r²SCAN+DMFT at 600 K with a fixed double counting, paramagnetic gives Heusler TiFe<sub>2</sub>Sb (double counting: fixed, bands: r2scan, kelvin: 600) a paramagnetic DMFT band gap of 0.0 eV, a max. long-lived local moment m<sub>z</sub> (DMFT, PM phase) of 0.79 μB and a max. local √⟨m_z²⟩ (DMFT) of 1.78 μB.